Computed values

Calculations on an adsorbed W monomer on Ti(0001) stretched biaxially by 3% with PBEsol (remark: not checked against measurements; functionals disagree on its spin) yield a surface migration energy by the hopping mechanism, easiest direction of 0.161 eV and an Ea for exchange with a surface atom of 0.214 eV.
Calculations on the HBr/α-Al2O3(1-102) adsorption system (1.6 molecules nm⁻², initially clean surface) (1.22 nm² surface cell) with r²SCAN+rVV10 yield an E_vac(modified) − E_vac(unmodified), each relative to the potential deep in the slab of 0.99 eV.
Calculations on the gas-phase oxidative addition of CH3OH to RuCl2(CO)2 to form RuH(CH3O)Cl2(CO)2 with transition-state theory with Eckart tunneling on PW6B95-D3(BJ)//ωB97X-D3(BJ) (remark: the same calculation in ωB97M-V missed its lab check on rates; may be far slower at low pressure; the pair may be trapped as a complex) yield a log₁₀ of the rate coefficient in cm³ molecule⁻¹ s⁻¹ at 100 °C in the high-pressure limit of -33.1, a log₁₀ of the rate coefficient in cm³ molecule⁻¹ s⁻¹ at 200 °C in the high-pressure limit of -29.2, a log₁₀ of the rate coefficient in cm³ molecule⁻¹ s⁻¹ at 300 °C in the high-pressure limit of -26.5 and a log₁₀ of the rate coefficient in cm³ molecule⁻¹ s⁻¹ at 400 °C in the high-pressure limit of -24.6.
With RPBE//rev-vdW-DF2, we obtain for HCHO(ads) on PF3-precovered Rh(111) with a PF3 areal density of 3.0 × 10^14 cm⁻² (surface cell area 1.01 nm²) (remark: the same calculation in rev-vdW-DF2 missed its lab check on clean surfaces) an E_ads (negative if bound) of -0.28 eV and an adsorption energy difference from the bare surface (positive if weaker) of 0.06 eV.